Calculated properties

| crystal | case | method | remark | common logarithm of the reaction probability per surface collision from the gas phase at 300 °C, layer blocking not included |
|---|---|---|---|---|
| decomposition of SiH2Cl2* to SiH2Cl* + Cl* over Ni/Si-terminated NiSi(111) in the presence of coadsorbed CO (8.6 nm⁻²) | periodic surface cell of 1.16 square nanometres | harmonic transition-state theory on rev-vdW-DF2 | this method missed its lab check on clean surfaces' barriers; the barrier may be too high, as the path starts above the reactants' lowest state; the layer rearranges into a higher form than its reference, and a lower one may exist | -27.4 |